Simulation summary

## W/a-HfO<sub>2</sub>/W junction with (110)-oriented electrodes, O atom (bonded to 1 Hf at 2.04 Å and 3 W at 2.09 to 2.16 Å; 1.2 Å outside the electrode's outer plane) in a stack
r²SCAN ΔSCF results
remark: atoms' shifts narrowly missed their lab check; one small model of the interface; the stack has a lower, rebuilt form; the oxide's binding energies are probably too high
O 1s core-level binding energy referenced to E<sub>F</sub> and calibrated against one experimental peak: 531.68 eV

## AlN(0001) with three NH<sub>2</sub> and one NH<sub>3</sub> per four surface Al atoms, reaction N-H* + Mo(MeCp)(CO)2(NO) → N-Mo(CO)2(NO)* + MeCpH (Mo(MeCp)(CO)2(NO) = dicarbonyl(methylcyclopentadienyl)(nitrosyl)molybdenum), surface cell area 1.00 nm², p = 10 Pa
transition-state theory on HSE06-D3(BJ)//r²SCAN+rVV10 results
remark: r2SCAN+rVV10 missed its lab check on sticking probabilities; a higher saddle may lie on the way; the polar slab has an unscreened field; with estimated vibrations
log10 of the first-order rate constant for reaction of the adsorbed species, in s⁻¹, at 250 °C: -15.1

## clean Mo(110) surface, reaction Ru(EtCp)2 → C14H17Ru* + H* (by C-H scission; Ru(EtCp)2 = bis(ethylcyclopentadienyl)ruthenium) at a full inhibitor layer of bis(dimethylamino)dimethylsilane (bound by SiMe2(NMe2)2 → SiC6H17N2* + ½ H2; 2.0 per nm²), surface cell area 1.54 nm², p = 10 Pa
transition-state theory on rev-vdW-DF2//r²SCAN+rVV10 results
remark: not checked against measurements; an unconfirmed saddle; the inhibitors move aside, over an unknown barrier; with estimated vibrations
Arrhenius E<sub>a</sub> of the reaction from the adsorbed state at 250 °C: 0.80 eV
log10 of the first-order rate constant for reaction of the adsorbed species, in s⁻¹, at 250 °C: 5.2
decadic logarithm of the reverse reaction rate constant, k in s⁻¹, at 250 °C: 2.1
decadic logarithm of the reaction probability per incident molecule at 250 °C: -7.6

## an isolated pair of neutral Zn and W atoms, lowest electronic state found, head-on collision, by centre-of-mass energy
scalar-relativistic MP2 results
remark: not checked against measurements; lacks spin-orbit coupling, which matters here
closest-approach distance at 1 eV: 2.056 Å
closest-approach distance at 3 eV: 1.896 Å
closest-approach distance at 30 eV: 1.376 Å
closest-approach distance at 100 eV: 1.100 Å

## gas-phase ion-pair formation e⁻ + BH3(OMe2) → BH2(OMe2)⁺ + H⁻ + e⁻
B2GP-PLYP-D3(BJ)//ωB97X-D3(BJ) results
remark: not checked against measurements
thermochemical onset at 0 K: 8.65 eV

## Cu substituting for Al at the coincidence interface of RuAl(110) with Ti-terminated TiN(111), one solute atom per 1.64 nm², matched at 13:21 surface cells, rotated by 11.3°, TiN strained by 1.7% and -1.2%
RPBE results
remark: not checked against measurements; an idealized interface, with no sites tried inside the TiN
energy of the solute at its most stable segregation site minus that on a substitutional site in bulk RuAl: -0.43 eV

## CH<sub>3</sub>CHCH* on Si-terminated t-MoSi<sub>2</sub>(112)
RPBE//rev-vdW-DF2 results
remark: the same calculation in rev-vdW-DF2 missed its lab check
formation energy (reference species: CH<sub>4</sub>(g), H<sub>2</sub>(g)): 2.76 eV

## amorphous HfO2 on amorphous SiO2, Si atom (bonded to 4 O at 1.58 to 1.71 Å; 3.1 Å from the defect's centre; 0.4 Å into the amorphous SiO2 from the interface) at interstitial H (charge +1; 2.3 Å into the amorphous SiO2 from the interface) in a stack
HSE06 ΔSCF results
remark: atoms' shifts narrowly missed their lab check; one small model of the interface; includes a wider rearrangement of the stack; atoms move off their sites; the frozen core made Si's shifts 12% too large in test molecules
Si 2p chemical shift from the average binding energy in the bulk-like region of the amorphous SiO<sub>2</sub> in the absence of the defect: 0.03 eV

## InGaZnO<sub>4</sub> (amorphous), Zn atom (bonded to 5 O at 1.96 to 2.38 Å), defect-free quenched configuration #6
LAK on r²SCAN geometries results
remark: such values missed their lab check; a learned potential made the glass
C_Q(⁶⁷Zn): -18.9 MHz

## amorphous Si<sub>3</sub>N<sub>4</sub> film surface with NH<sub>2</sub> and NH site densities of 4.3 and 4.3 nm⁻², respectively, reaction N-H* + RuCpEt(CO)2 → N-RuEt(CO)2* + CpH (RuCpEt(CO)2 = dicarbonyl(cyclopentadienyl)(ethyl)ruthenium) at a full inhibitor layer of acetylacetone (enol) (bound by Hacac + NH2* → C5H7O2* + NH3; 3.4 per nm²), less one molecule per cell,, 1.16 nm² of surface per supercell
rev-vdW-DF2//r²SCAN+rVV10 results
remark: not checked against measurements; an unconfirmed saddle; its edge-sharing tetrahedra may be unusually reactive; one patch of a glass that a learned potential made; the slab has a lower form
energy of the transition state with respect to the separated reactants: 1.89 eV
activation barrier from the adsorbed state: 2.67 eV
E<sub>TS</sub>(inhibited) − E<sub>TS</sub>(uninhibited), each at its best site: 1.01 eV

## gaseous Co(O)H, name: hydridooxocobalt
ωB97M-V//ωB97X-D3(BJ) results
remark: not checked against measurements; unsure, as CCSD(T) disagrees
adiabatic ionization energy (AIE) including structural rearrangement of the cation: 6.38 eV

## gaseous HF⁺, doublet, cation of: hydrogen fluoride
ωB97X-D3(BJ) results
E<sub>ZPE</sub>: 0.189 eV
harmonic frequency: 3046 cm-1

## gas-phase dissociative electron attachment e⁻ + TiMeF2 → TiF2 + CH3⁻
r²SCAN-D4//ωB97X-D3(BJ) results
remark: not checked against measurements
thermochemical onset at 0 K: 2.82 eV

## CH2CO adsorbed on Cu(111)
rev-vdW-DF2 results
remark: this method missed its lab check on binding energies
G<sub>ads</sub> (harmonic), 10 Pa, 200 °C: 0.75 eV
G<sub>ads</sub> (harmonic), 10 Pa, 300 °C: 0.97 eV
G<sub>ads</sub> (harmonic), 10 Pa, 400 °C: 1.19 eV

## Ru–ligand bond scission in Ru(CH3CH(CH2)CH3)F4* giving RuF4* + CH3CH(CH2)CH3* over Al-terminated RuAl(100)
harmonic transition-state theory on rev-vdW-DF2 results
remark: this method missed its lab check on barriers; only an estimate, as no saddle converged
log10(k<sub>f</sub>/s⁻¹) at 200 °C: -4.7
log10(k<sub>f</sub>/s⁻¹) at 300 °C: -1.4
log10(k<sub>f</sub>/s⁻¹) at 400 °C: 0.9
log10(k<sub>rev</sub>/s⁻¹) at 300 °C, per site at unit coverages: -4.9

## OH-terminated α-Al<sub>2</sub>O<sub>3</sub>(0001) with a bridging-OH coverage of 15.3 per nm², reaction O-AlMe2* + H2O → O-AlMe(OH)* + CH4 (co-reactant's ligand exchange; following O-H* + AlMe3 → O-AlMe2* + CH4; the grafted Al is bonded to one O and one OH of the surface), slab model with a 1.37 nm² lateral cell
ωB97M-V//r²SCAN+rVV10 results
remark: not checked against measurements
adsorption energy of the reactant before it reacts (negative values mean binding): -0.65 eV
net reaction energy including product desorption, from separated reactants to separated products: -1.59 eV
energy of reaction from isolated reactants to isolated products, at the best site identified: -1.79 eV
energy change from separated reactants to products still adsorbed on the surface: -1.75 eV
product desorption energy: 0.16 eV

## an O vacancy in amorphous In-Ga-Zn oxide (In:Ga:Zn = 4:1:1), 174-atom sample no. 6
HSE06 + transition-state theory with r²SCAN prefactors results
remark: a learned potential made the glass; not checked against measurements
lg(D / cm² s⁻¹) at 100 °C for q = +2: -14.2
lg(D / cm² s⁻¹) at 200 °C for q = +2: -11.4
lg(D / cm² s⁻¹) at 300 °C for q = +2: -9.7
lg(D / cm² s⁻¹) at 400 °C for q = +2: -8.5

## amorphous SiO<sub>2</sub> surface with an OH density of 4.1 nm⁻², reaction O-H* + RuO4 → O-RuO3(OH)* at a full inhibitor layer of butylphosphonic acid (bound by BuPO3H2 + OH* → PC4H10O3* + H2O; 3.4 per nm²), surface cell area 1.45 nm², p = 10 Pa
transition-state theory on optB88-vdW//r²SCAN+rVV10 results
remark: not checked against measurements; one patch of a glass that a learned potential made; the slab has a lower form; with estimated vibrations
log10 of the first-order rate constant for reaction of the adsorbed species, in s⁻¹, at 250 °C: -6.6

## amorphous 1:4:1 indium-gallium-zinc oxide, O atom (bonded to 1 In and 2 Ga; 3.40 Å from the defect) at interstitial H (charge +1; as a hydroxyl; nearest metals Ga at 2.5 Å, Zn at 2.5 Å, In at 3.0 Å, Ga at 3.4 Å and In at 3.4 Å)
HSE06 on r²SCAN geometries results
remark: such values missed their lab check; a learned potential made the glass
¹⁷O QCC (C_Q): 4.61 MHz

## gas-phase reaction ScCp2Cl → ScCp2 + Cl
CCSD(T)//PBE0-D3(BJ) results
remark: not checked against measurements
Δ<sub>r</sub>H(298 K): 494.6 kJ mol⁻¹

## gas-phase dissociative electron attachment e⁻ + MoMeCl4 → MoCl4⁻ + CH3
B2GP-PLYP-D3(BJ)//ωB97X-D3(BJ) results
remark: not checked against measurements
thermochemical onset at 0 K: -1.59 eV

## the aqueous equilibrium [Sn(H2O)5]²⁺ + SO4²⁻ ⇌ [Sn(SO4)(H2O)3] + 2 H2O, ligand, in any protonation state: sulfate
r²SCAN-D4/SMD//B3LYP-D4 with no outer waters results
remark: the same calculation in ωB97M-V/SMD missed its lab check; the method's mean absolute error on like measurements is 8.8 log units
log10 of the stability constant at 25 °C: 15.6

## 4H-SiC, H<sub>i</sub>-Cl<sub>C</sub> pair, 4H polytype, charge -1, spin 1/2, on the hexagonal site of C, about C1 symmetry, nucleus: C with 4 Si at 1.88 to 1.91 Å, 4.4 Å from the atom with the most spin
r²SCAN on HSE06 geometries results
Voronoi spin population of the atom: 0.017 electrons

## the gas-phase dissociation FSO3H⁻ (in loosely held pieces) → SO2F + OH⁻, parent molecule: fluorosulfonic acid
ωB97M-V//ωB97X-D3(BJ) results
remark: not checked against measurements
ΔE of dissociation at 0 K: 4.30 eV